First-principles data

1. amorphous InGaZnO4 (cooled at 3 K/ps), O atom (bonded to 2 In and 1 Ga; 3.77 Å from the defect) at an O vacancy holding one H (charge +1; as H on metal; the missing O was bonded to 2 Ga and 1 Zn; nearest metals Ga at 1.8 Å, Ga at 2.0 Å, Zn at 2.7 Å, Zn at 2.9 Å and Zn at 3.2 Å): r²SCAN (remark: not checked against measurements; a learned potential made the glass; without the cell's charged background, about 0.2 eV higher per unit of positive charge; with the core hole its sign may differ) initial-state contribution to the O 1s binding energy shift from the average over O atoms in the defect-free film -0.14 eV, initial-state oxygen 1s core-electron binding energy minus that of the same atom without the defect 0.06 eV